Zn on Al's site in luzonite Ga3AlAs4 (P-43m) (an ordered alloy) was studied in r²SCAN with HSE06 band edges + a hydrogenic model with r²SCAN's band mass (remark: this method missed its lab check), where its transition level above valence band (0/-1) equals 0.04 eV and its transition level below conduction band (0/-1) equals 1.63 eV.

Within ωB97M-V/SMD//B3LYP-D4 with 12 explicit outer waters and a learned potential's vibrations, the aqueous conversion of [Ge(C6H5O7)(OH)2(H2O)]⁻ (octahedral, singlet, ligand bound by 1 alcohol O and 2 carboxyl O, protonated at carboxyl O) to [Ge(C6H6O7)(OH)3]⁻ (trigonal bipyramidal, singlet, ligand bound by 1 alcohol O and 1 carboxyl O, protonated at carboxyl O ×2) (balanced by liquid water; ligand, in any protonation state: citrate) (remark: not checked against measurements; unsure by about 10 kJ/mol) is found to have a standard Gibbs energy change at 25 °C of 10.0 kJ/mol.

A C atom (bonded to 2 H, C and Al; one of 3 alike) of intact adsorbed AlEt3 on amorphous InGaZnO4 with a surface OH density of 6.9 nm⁻² (surface coverage 0.86 nm⁻²) was studied in HSE06 ΔSCF on r²SCAN+rVV10 geometries (remark: not checked against measurements; one small patch, and a learned potential made the glass; the surface is metastable, as it has a lower form; at best metastable, as a reacted form is lower), where its core-level C 1s binding-energy shift (relative to C bonded to 2 H, C and Al in gaseous AlEt3) equals -1.48 eV.

Within RPBE//rev-vdW-DF2, the reaction RhCl2* + H* → RhCl* + HCl* on Si-terminated MnP-type RhSi(011) (axes b < a < c) (remark: no saddle was found on the path) is found to have an energy of the proposed path's top above the separately adsorbed reactants of 0.72 eV.